When Cr3Al4Cd2Te12 (C2/m, monoclinic) (scheme: MBD-FI, parts: layers) is calculated with HSE06+TS (on r2SCAN+rVV10's structures), the exfoliation energy from HSE06 with the Tkatchenko–Scheffler correction is 17.1 meV/Å^2.